{"compound": "WReSe4", "space_group": "Cm", "system": "(100) biaxial strain, ε = +1.6%", "method": "PBE+D3(BJ)", "longest Re–X distance (X = first-shell neighbor) [angstrom]": 2.544, "εzz (z normal to the (100) plane) [%]": -1.257}
{"compound": "Fe3CoMn2", "space_group": "P3m1", "method": "PBE", "DOS near EF (about ±0.2 eV) [states/eV per atom]": 1.319}